Simulation summary

| compound | functional | remark | breaking Ta-C bond distance at the TS [angstrom] | ν_imag of the transition state (magnitude, slab frozen) [cm^-1] | net atomic Bader charges summed over the adsorbate in the transition state [e] | zero-point vibrational energy correction to the forward reaction barrier [eV] |
|---|---|---|---|---|---|---|
| Ta(CH₃CH(CH₂)CH₃)Br₄* dissociation to TaBr₄* and CH₃CH(CH₂)CH₃* on Al-terminated Al₃Ta(110) | rev-vdW-DF2 | the barrier may be too low, as DFT didn't follow the whole path | 3.23 | 37 | -2.32 | -0.04 |